Calculated properties

- SrPbZr2O6 (space group Pmm2), (010) in-plane biaxial strain of -1.6%: PBE (remark: doubtful) CBM effective mass 1.21 mₑ
- Hf2TiVO8 (space group Cm): PBEsol (remark: doubtful) CBM effective mass 2.41 mₑ
- ordered AlAs0.5Sb0.5 (space group F-43m): LDA CBM effective mass 0.08 mₑ
- Ge3SiO8 (space group R-3), +1.6% uniaxial strain along [1-100], other dimensions held: PBE+D3 CBM effective mass 0.18 mₑ